Task: estimate the r²SCAN result for an O atom (neighbours Ga at 1.91 Å (which has 4 O), Zn at 1.99 Å (4 O), Zn at 1.99 Å (4 O), Zn at 2.07 Å (4 O); 2.94 Å from the defect) at an O vacancy (charge +1; the missing O was bonded to 1 In, 1 Ga and 1 Zn; nearest metals Ga at 1.7 Å, Zn at 1.9 Å, In at 2.3 Å, Ga at 2.8 Å and Ga at 3.3 Å) in low-density amorphous InGaZnO$_{4}$ (5.53 g/cm³) (remark: a learned potential made the glass; this form is never the stable one in HSE06).
Answer: local s spin magnetization inside the PAW sphere 0.005 electrons and p spin population ρ$_{p}$ inside the atom's PAW sphere 0.055 electrons

Task: estimate the r²SCAN result for a Ga atom (neighbours O at 1.84, 1.85, 1.87 and 1.87 Å; nearest metal Ga at 2.89 Å; 4.46 Å from the defect) at an O vacancy (charge +1; the missing O was bonded to 3 Ga; nearest metals Ga at 1.9 Å, Ga at 2.3 Å, Zn at 2.8 Å, Ga at 3.0 Å and Zn at 3.4 Å) in amorphous ternary oxide containing gallium and zinc in a mole ratio of 1 to 1 (remark: a learned potential made the glass; this form is never the stable one in HSE06).
Answer: local s spin magnetization inside the PAW sphere 0.003 electrons, p spin population ρ$_{p}$ inside the atom's PAW sphere 0.003 electrons and d contribution to the atomic spin moment inside the PAW sphere 0.001 electrons

Q: What does HSE06 on r²SCAN geometries give for a Ga atom (neighbours O at 1.83, 1.88, 1.93, 1.95 and 2.14 Å; nearest metal Ga at 2.91 Å; 3.73 Å from the defect) at interstitial H (charge 0; as a hydroxyl; nearest metals Ga at 2.2 Å, Ga at 2.6 Å, Ga at 2.7 Å, Ga at 2.7 Å and Ga at 2.7 Å) in amorphous form of Ga$_{2}$O$_{3}$ (remark: a learned potential made the glass; this form is never the stable one in HSE06)?
A: The local s spin magnetization inside the PAW sphere is -0.001 electrons, the p spin population ρ$_{p}$ inside the atom's PAW sphere is -0.002 electrons and the d contribution to the atomic spin moment inside the PAW sphere is 0.000 electrons.

Q: What does r²SCAN give for an In atom (neighbours O at 2.09, 2.11, 2.13, 2.16 and 2.27 Å; nearest metal Ga at 2.94 Å; 3.9 Å from the defect) at an O vacancy (charge +1; the missing O was bonded to 2 Ga and 1 Zn; nearest metals Ga at 1.5 Å, Ga at 1.6 Å, Zn at 3.0 Å, Zn at 3.1 Å and Zn at 3.5 Å) in In-Ga-Zn oxide (amorphous, 1:3:6 metal atomic ratio) (remark: a learned potential made the glass; this form is never the stable one in HSE06)?
A: The local s spin magnetization inside the PAW sphere is 0.005 electrons, the p spin population ρ$_{p}$ inside the atom's PAW sphere is 0.002 electrons and the d contribution to the atomic spin moment inside the PAW sphere is 0.001 electrons.